First-principles data

Compound	System	Functional	Remark	Free surface segregation energy E_seg (bulk Mo substitutional reference, most stable site on either fracture surface, exothermic negative) [eV]
Sc at the Σ13 (431)[-111] STGB in bcc Mo	solute concentration at the boundary of 1 atom/1.01 nm²	r2SCAN	not checked against measurements	-1.27